Task: estimate the HSE06 result for the (110) surface of CaSc4Ni5 (space group P4/mmm) (6.7 Å film).
Answer: density of electronic states g(E) within roughly 0.2 eV on either side of the Fermi level 0.485 states/eV per atom

Task: estimate the EV93 result for Au3In3Sn2 (space group No. 25).
Answer: density of electronic states g(E) within roughly 0.2 eV on either side of the Fermi level 0.403 states/eV per atom

Task: estimate the GW (G0W0 from r2SCAN) result for the (11-20) surface of TlO3Cl (space group No. 160) (6.0 Å film).
Answer: calculated band-gap energy 7.54 eV

Task: estimate the PBEsol result for Hg2NiTeO6 (space group No. 148) (remark: not the ground state).
Answer: density of electronic states g(E) within roughly 0.4 eV on either side of the Fermi level 0.276 states/eV per atom, spin polarisation of the electronic states near the Fermi level -58.46 % and largest local spin magnetic moment μ_spin 1.552 μB

Q: What does PBEsol give for a neutral Ga vacancy defect (next to 2 Ga, 2 Hf and 5 Zr) in HfZrGa2 (space group No. 5) (32-atom cell)?
A: The density of electronic states g(E) within roughly 0.4 eV on either side of the Fermi level is 0.680 states/eV per atom.

Q: What does PBEsol give for CdZn4SeTe4 (space group No. 160)?
A: The bulk modulus is 50 GPa.

Q: What does r2SCAN+SOC give for the (010) surface of TiPt2 (space group No. 71) (7.5 Å film) (remark: doubtful: it includes the strain energy of another functional's geometry)?
A: The surface energy γ is 2.72 J m-2.

Q: What does r2SCAN give for rock-salt TiC (space group No. 225)?
A: The density of electronic states g(E) within roughly 0.4 eV on either side of the Fermi level is 0.139 states/eV per atom.